| compound | case | functional | remark | ground-state Bader charge of Mg [e] | Bader atomic charge q(Mg) in the core-hole final state, hole charge counted [e] |
|---|---|---|---|---|---|
| hydroxylated (111)-oriented MgO slab with 13.1 bridged OH groups per nm² | surface Mg atom (bonded to 5 O, and to N of the adsorbate; 1.1 Å below the adsorbate-free surface's top heavy atom; one of 3 alike) beside the adsorbed product of the step OH* + aniline → NHPh* + H2O, coverage 1.09 per nm² | r2SCAN on r2SCAN+rVV10 geometries | the product may have lower forms | 1.66 | 2.29 |